{"compound": "MgScGe2", "space_group": "Amm2", "system": "(010) surface, 8.1 Å film", "method": "GGA-PBE", "remark": "doubtful: it includes the strain energy of another functional's geometry", "surface energy [J m-2]": 1.11}
{"compound": "Ti2TaPd3Si2Ge", "space_group": "Pm", "method": "SevenNet-0 (machine-learned potential)", "formation energy [eV atom⁻¹]": -0.74}
{"compound": "chalcopyrite GaCuSe₂", "system": "Cl at the Se position, dopant: Cl, 12.5%", "measured": "undoped GaCuSe2 (I-42d): band gap = 1.68 eV (bulk)", "method": "r²SCAN", "calculated largest gap near E_F [eV]": 0.223, "calculated energy gap between occupied and unoccupied states [eV]": 0.000}
{"compound": "2H-GeC", "system": "(10-10) facet, 5.6 Å thick hydrogen-passivated film", "method": "HSE06@PBE", "conduction band minimum below the vacuum level [eV]": 1.17}
{"compound": "BaFe2Se3", "space_group": "Cmcm", "system": "neutral Ba vacancy, 24-atom cell", "method": "GGA-PBE", "near-Fermi-level density of states (DOS, window half-width ≈ 0.4 eV) [states/eV per atom]": 0.683}
{"compound": "PbSn₂Si₅", "space_group": "Cm", "system": "P at the Pb position, on 1 of 4 sublattice sites", "method": "GGA-PBE", "near-Fermi-level density of states (DOS, window half-width ≈ 0.4 eV) [states/eV per atom]": 0.169}
{"compound": "CsRbO6Cl2", "space_group": "R3m", "system": "neutral Cl vacancy (site 2 of 2), 30-atom cell", "method": "HSE06@PBE", "remark": "doubtful", "calculated largest gap near E_F [eV]": 3.256}
{"compound": "InGaO3", "space_group": "R32", "system": "neutral In vacancy, 40-atom cell", "method": "GGA-PBE", "net spin magnetization integrated over the cell [μB]": 2.999, "maximum local spin moment [μB]": 0.424}